DFT results

At the r2SCAN+rVV10 level, Cs2RbInBi2 [Ibam] shows a hole effective mass along [100] of 0.73 mₑ, a m_h* (∥ c) of 1.2 mₑ and a b-axis hole effective mass of 3.4 mₑ.
At the r2SCAN+rVV10 level, C16H18NO3P [P-1] shows an energy above the ground-state hull of 158 meV/atom, an E_coh of 4.94 eV per atom and a crystallographic density D_x of 1.43 g/cm^3.